First-principles data

Ru2RhAl3 (P-3m1) was studied in DFT-PBEsol (remark: doubtful: it includes the strain energy of another functional's geometry), where its enthalpy of mixing ΔH_mix from the Pm-3m end members RuAl and RhAl equals -26.91 meV per atom.